monoclinic Mo2 Nb1 S7 Se1 Ta1 in Cm by OFR2 (remark: doubtful: it includes the strain energy of another functional's geometry) => excess enthalpy over a mechanical mixture of Cm Ta2Mo2S7Se and Cm Nb2Mo2S7Se 0.790 meV per atom